* CaSr5O6 (space group C2/m, No. 12): MACE-MPA-0 (machine-learned potential) volume 17.0 Å³ per atom
* Ti6BP2 (space group P-62m, No. 189), (10-10) slab, 11.3 Å slab: r2SCAN density of states within about 0.2 eV of the Fermi level 0.970 states/eV per atom
* SnPd5 (space group Cmmm, No. 65): PBEsol bulk modulus 188 GPa
* Ta2NbWC4 (space group P4mm), (110) surface, 11.1 Å film: r2SCAN surface energy 1.49 J/m²
* In4SnMnS8 (space group R3m, No. 160), neutral point defect V_In (6-fold site), simulation box of 28 atoms: HSE06 (remark: not the ground state) density of states within about 0.4 eV of the Fermi level 0.140 states/eV per atom, spin polarisation near the Fermi level 15.65 %, net spin moment of the cell 8.509 μB, largest spin moment on one atom 4.050 μB
* ordered In0.5Al0.5Se (space group C2/c, No. 15), (100) slab, 12.0 Å slab: HISS calculated smallest direct gap 0.721 eV
* ordered PtS0.5SeTe0.5 (space group P2_1, No. 4), 2D sheet, 3 ML: HSE06 calculated smallest direct gap 1.534 eV, hole mass (harmonic mean over directions) 0.802 m_e
* Al2Se3 (space group P3m1), sheet, 2 layers: HLE17 (remark: doubtful) electron affinity 7.76 eV
* BaCrP2O7 (space group P-1), neutral O vacancy (site 3 of 7), 44-atom cell: PBEsol net spin moment of the cell 16 μB, largest spin moment on one atom 3.210 μB
* ZrTaSi (space group I4/mmm), (001) surface, 7.3 Å film: PBEsol work function 3.21 eV
* beta-As2Te3 (space group R-3m), Pd substituting for Te (3-fold site), 1 in 21: rVV10 substitution energy 0.18 eV
* AgCu5 (space group P4/mmm), (110) surface, 3.7 Å film: HISS density of states within about 0.2 eV of the Fermi level 0.239 states/eV per atom